First-principles data

compound, space group, case, functional, remark, theoretical smallest direct gap [eV]
hafnium titanate (HfTiO4), I-4m2, "(100)-oriented surface, film thickness 7.8 Å", r²SCAN, -, 3.744
AgO4I, I-42m, "(100)-oriented surface, film thickness 5.2 Å", PBEsol, doubtful, 1.106
InI, Cmcm, "(100) surface, 7.1 Å film", PBE0@PBE, -, 3.100
AuScSSe, P3m1, -, HSE06, -, 0.672
aluminum monoxycarbide (Al2CO), P-6m2, "(11-20)-oriented surface, film thickness 8.6 Å", HSE06@PBE, -, 3.630
BaPSe3, P2_1/c, -, PBE, -, 2.150
silicon nitride (Si3N4), -, "(0001) surface slab, about 7 Å thick, with phosphorus in place of the outermost nitrogen", HSE06@PBE, -, 3.081
antimony oxysulfide (Sb2OS2), C2/m, "two-dimensional (2D) nanosheet, 1L", HSE06@PBE, -, 2.789